Within DFT-PBE, Al3CrO6 (space group R-3) is found to have a bulk modulus of 225 GPa.

Within r2SCAN+U, K₂MnAuBr₆ (space group P2₁/c) is found to have a volume of 30.5 Å³/atom.